DFT results

| crystal | system | functional | remark | QCC C_Q for Zn-67 [MHz] |
|---|---|---|---|---|
| a-InGaZnO$_{4}$ at a low density of 5.24 g/cm³ | Zn atom (bonded to 4 O; 1.93 Å from the defect) at an O vacancy (charge 0; the missing O was bonded to 2 Ga and 1 Zn; nearest metals Ga at 1.5 Å, Ga at 1.6 Å, Zn at 1.9 Å, Zn at 3.1 Å and Ga at 3.7 Å) | LAK on r2SCAN geometries | such values missed their lab check; a learned potential made the glass | -20.6 |